First-principles data

| crystal | space group | theory | remark | Zn3SO2–Zn3TeO2 mixing energy (Cmc21 endmembers as reference) [meV/atom] |
|---|---|---|---|---|
| Zn6TeSO4 | Cm | PW91 | doubtful: it includes the strain energy of another functional's geometry | 10.88 |